Compound & Symmetry & Case & Theory & Bulk elastic modulus [GPa] \\
\hline
orthorhombic Ta-W compound TaW & Cmmm & - & DFT-PBE & 245 \\
orthorhombic indium gallium aluminum arsenide (In3Ga2AlAs6) & C222 & - & DFT-r2SCAN & 65 \\
monoclinic ordered Hg0.5Mg0.5S & Cm & - & PET-OMAD-S (machine-learned potential) & 57 \\
TaCu & Pm-3m & started as P4/mmm & ADP (force field) & 369 \\
hexagonal Zr6BSnSi & P-62m & - & PET-OMat-S (machine-learned potential) & 117 \\
trigonal WNb6C2N5 & P3m1 & - & MACE-MPA-0 (machine-learned potential) & 326 \\
tetragonal Ni-Cu-Al compound NiCuAl2 & P4/mmm & - & DFT-PBEsol & 154 \\
cubic tin zirconium oxide (SnZrO3) & Pm-3m & with the lattice vectors of PbZrO3 & DFT (LDA) & 177 \\
Fe3NiN & Pm-3m & - & MACE-MPA-0 (machine-learned potential) & 207 \\
InGaAsSb & Pmm2 & - & DFT (LDA) & 57 \\
Ba2SnZrO6 & P4/mmm & - & rigid-ion Morse (force field) & 166 \\
pyrochlore lutetium stannate & - & - & MACE-MPA-0 (machine-learned potential) & 206 \\